We ran SevenNet-0 (machine-learned potential) on Mo5V3 (P4/mmm) and found that its lowest optical phonon at the zone centre (negative if imaginary) is 46.28 cm⁻¹.
When GaNb (Cmcm) (biaxially strained by -0.5% in the (010) plane) is calculated with HSE06, the lowest optical phonon at the zone centre (negative if imaginary) is 88.69 cm⁻¹.
We ran r2SCAN+rVV10 on TiHf2Se6 (C2/m) and found that its volume is 24.2 Å³ per atom.
Experimentally, Sn2S3 (Pnma) has a formation enthalpy of -63 kcal/mol (298 K). We ran TM on tin sesquisulfide (Sn2S3) (C2/m) (remark: doubtful: it includes the strain energy of another functional's geometry) and found that its energy of formation is -0.50 eV per atom.
We ran PBEsol on PtMn2Mo (P4/mmm) and found that its lowest optical phonon at the zone centre (negative if imaginary) is 125.8 cm⁻¹.
When BaCrNiAs2 (I-4m2) (at 8 GPa) is calculated with LAK (remark: doubtful), the net moment is 0.40 μB per atom.
We ran rVV10 on SnAlSc (I4/mmm) (remark: doubtful: it includes the strain energy of another functional's geometry) and found that its energy of formation is -0.40 eV per atom.
We ran PBEsol on LaRb3Cl6 (C2/m) and found that its energy of formation is -2.19 eV per atom.
We ran LAK on Cd3MgSeTe3 (P3m1) and found that its mean electron mass is 0.14 electron masses.
When NiRuMo2 (Cmmm) is calculated with OFR2, the energy of formation is 0.03 eV per atom.
When Pt4Ru2Sc3Zr3 (I4/mmm) is calculated with r2SCAN, the computed band gap is 0.00 eV.
We ran RPA@r2SCAN on Mo2V (I4/mmm) and found that its energy of formation is -0.11 eV per atom.
We ran PBEsol on chalcopyrite beryllium silicon nitride (I-42d) and found that its computed smallest direct gap is 3.405 eV.
We ran HISS on Pt3NiCa2 (R-3m) and found that its volume is 17.7 Å³ per atom.
We ran PBEsol on Mg4HgSTe4 (R3m) and found that its bulk modulus is 40 GPa.
We ran r2SCAN on KPt2As2 (I4/mmm) (on the lattice of KCo2As2) and found that its lowest optical phonon at the zone centre (negative if imaginary) is 47.39 cm⁻¹.
We ran PBEsol on ordered W0.75Mo0.25 (Immm) and found that its electron-phonon coupling constant λ is 0.297 and its electrons' mean free path at 300 K is 16.49 nm.
When CsSnBr3 (R-3c) is calculated with r2SCAN+D3(BJ)-ATM, the energy of formation is -1.53 eV per atom.
We ran HSE06 on Ru2La2GeSi (P4mm) (pressure: 2 GPa) and found that its density of states within about 0.2 eV of the Fermi level is 0.638 states/eV per atom.
We ran PBEsol on Al5Ga2P7 (R3m) (remark: without LO-TO splitting) and found that its top optical phonon is 476 cm⁻¹.
We ran r2SCAN+D3(BJ) on Sn2Ta2S7Se (P3m1) and found that its volume is 21.5 Å³ per atom.
We ran PBEsol on In3Co2Nb3 (P-62m) and found that its net moment is 0.22 μB per atom.
We ran LDA on Ga2AlPAs2 (I-4m2) (+1.6% biaxial strain in the (001) plane, other dimensions held) and found that its energy relative to the unstrained cell is 5.972 meV/atom and its mean in-plane stress, positive in tension is 2.726 GPa.
In experiments on unstrained SiC (15R, R3m), the highest zone-centre phonon is 965 cm⁻¹ (Raman). We ran PBEsol on 15R-silicon carbide (R3m) (+1.6% equibiaxial strain in (11-20), other strain components zero) (remark: without LO-TO splitting) and found that its top optical phonon is 887 cm⁻¹.
We ran HSE06 on VB4 (Immm) (remark: without LO-TO splitting) and found that its top optical phonon is 898 cm⁻¹.
When ZnSF (C2) is calculated with PBEsol, the volume is 20.0 Å³ per atom.
We ran evGW0@r2SCAN on Sr2AsI (R-3m) (uniaxial ε_[1-100] = +3%, ε⊥ = 0) and found that its computed smallest direct gap is 2.833 eV.
We ran vdW-DF2 on AgKRb4Te2H2 (I4/mmm) and found that its bulk modulus is 16 GPa.
We ran mTASK on SrSnF6 (R-3m) (remark: doubtful) and found that its hole mass (harmonic mean over directions) is 2.770 m_e.
When Al3CuAuNiZr3 (P-6) is calculated with PBEsol, the lowest optical phonon at the zone centre (negative if imaginary) is 105.4 cm⁻¹.
We ran HSE06+D3 on nitrogen (N) (C2221) (pressure: 1 GPa) and found that its lowest optical phonon at the zone centre (negative if imaginary) is 62.10 cm⁻¹.
When magnesium nitride chloride (Mg2NCl) (R-3m) is calculated with DD-RSH-CAM, the computed smallest direct gap is 4.513 eV.